DFT results

* In2Rh3V (P4/mmm): r2SCAN meta-GGA bulk/shear modulus ratio 2.72, vl 5.12 km/s, shear sound velocity 2.55 km/s, Debye velocity 2.86 km/s, θ_Debye 341 K, minimal lattice thermal conductivity (k_min) 0.91 W m-1 K-1
* As2Ca2Hg (Cmc21): r²SCAN+rVV10 bulk/shear modulus ratio 1.71, vl 3.85 km/s, shear sound velocity 2.21 km/s, Debye velocity 2.46 km/s, θ_Debye 250 K, minimal lattice thermal conductivity (k_min) 0.54 W m-1 K-1
* dipotassium acetylide (K2C2) (I41/acd): r2SCAN meta-GGA bulk/shear modulus ratio 2.40, vl 4.46 km/s, shear sound velocity 2.31 km/s, Debye velocity 2.58 km/s, θ_Debye 259 K, minimal lattice thermal conductivity (k_min) 0.57 W m-1 K-1
* Ag3CoY4 (P4/mmm): r2SCAN meta-GGA (remark: metallic, and in good metals electrons carry most of the heat) bulk/shear modulus ratio 2.26, vl 4.13 km/s, shear sound velocity 2.18 km/s, Debye velocity 2.44 km/s, θ_Debye 256 K, minimal lattice thermal conductivity (k_min) 0.59 W m-1 K-1
* GdGe2Mn2 (I4/mmm): r2SCAN meta-GGA (remark: metallic, and in good metals electrons carry most of the heat) bulk/shear modulus ratio 1.58, vl 4.51 km/s, shear sound velocity 2.64 km/s, Debye velocity 2.93 km/s, θ_Debye 331 K, minimal lattice thermal conductivity (k_min) 0.78 W m-1 K-1
* FeNb2 (I4/mcm): r2SCAN meta-GGA (remark: metallic, and in good metals electrons carry most of the heat) bulk/shear modulus ratio 3.30, vl 5.46 km/s, shear sound velocity 2.54 km/s, Debye velocity 2.86 km/s, θ_Debye 338 K, minimal lattice thermal conductivity (k_min) 0.93 W m-1 K-1
* O4SnV (I41md): r²SCAN+U bulk/shear modulus ratio 2.12, vl 7.75 km/s, shear sound velocity 4.17 km/s, Debye velocity 4.66 km/s, θ_Debye 624 K, minimal lattice thermal conductivity (k_min) 1.8 W m-1 K-1
* La6Sn2ON (Fm-3m): r²SCAN+rVV10 (remark: metallic, and in good metals electrons carry most of the heat) bulk/shear modulus ratio 1.82, vl 4.35 km/s, shear sound velocity 2.45 km/s, Debye velocity 2.73 km/s, θ_Debye 274 K, minimal lattice thermal conductivity (k_min) 0.59 W m-1 K-1
* AgCuGa2O4 (P-6m2): r2SCAN meta-GGA bulk/shear modulus ratio 3.07, vl 5.93 km/s, shear sound velocity 2.82 km/s, Debye velocity 3.18 km/s, θ_Debye 420 K, minimal lattice thermal conductivity (k_min) 1.3 W m-1 K-1
* Ti6Sb2S (P-62m): r2SCAN meta-GGA (remark: metallic, and in good metals electrons carry most of the heat) bulk/shear modulus ratio 2.24, vl 5.88 km/s, shear sound velocity 3.11 km/s, Debye velocity 3.47 km/s, θ_Debye 401 K, minimal lattice thermal conductivity (k_min) 1.0 W m-1 K-1
* Ag2Ba6O (P21/c): r2SCAN meta-GGA (remark: metallic, and in good metals electrons carry most of the heat) bulk/shear modulus ratio 2.35, vl 2.38 km/s, shear sound velocity 1.24 km/s, Debye velocity 1.39 km/s, θ_Debye 120 K, minimal lattice thermal conductivity (k_min) 0.23 W m-1 K-1
* Ba5Cl2O9Ru2 (P63/mmc): r2SCAN meta-GGA bulk/shear modulus ratio 2.39, vl 4.21 km/s, shear sound velocity 2.18 km/s, Debye velocity 2.44 km/s, θ_Debye 266 K, minimal lattice thermal conductivity (k_min) 0.64 W m-1 K-1